Simulation summary

Crystal; Space group; Case; Theory; Remark; Result
TaNi6Cd; P4/mmm; -; rev-vdW-DF2; -; mean density of states in a window of roughly ±0.2 eV centred on E_F 0.886 states/eV per atom
MoNi4; I4/m; +3% biaxial strain in the (001) plane; DFT-LDA; -; "mean density of states in a window of roughly ±0.2 eV centred on E_F 0.936 states/eV per atom; E(ε) − E(0) 15.49 meV per atom; average in-plane stress (tensile positive) 7.320 GPa"
Ti5Te; Cmmm; at 4 GPa; r2SCAN meta-GGA; -; mean density of states in a window of roughly ±0.2 eV centred on E_F 1.135 states/eV per atom
V2Hf2CN2; Imm2; fixed Hf2Nb2CN2 cell; r2SCAN meta-GGA; -; mean density of states in a window of roughly ±0.2 eV centred on E_F 0.541 states/eV per atom
Ti2As; P-62m; -; r2SCAN meta-GGA; doubtful: the average over energy may be far from the value at the Fermi level itself, and can even change the other way; mean density of states in a window of roughly ±0.2 eV centred on E_F 1.135 states/eV per atom
Nb3Sb; Pm-3n; +2.4% (110) biaxial strain; DFT (PBEsol); -; "mean density of states in a window of roughly ±0.2 eV centred on E_F 0.594 states/eV per atom; E(ε) − E(0) 19.10 meV per atom; average in-plane stress (tensile positive) 6.874 GPa"
Al3V; Pm-3m; external pressure of 12 GPa; r²SCAN+SOC; -; mean density of states in a window of roughly ±0.2 eV centred on E_F 0.575 states/eV per atom
Al2Fe3Ti; P4/mmm; -; PBEsol+SOC; -; "mean density of states in a window of roughly ±0.2 eV centred on E_F 0.978 states/eV per atom; highest spin moment of any atom 0.930 Bohr magnetons; max. abs. orbital moment on a single atom 0.052 Bohr magnetons"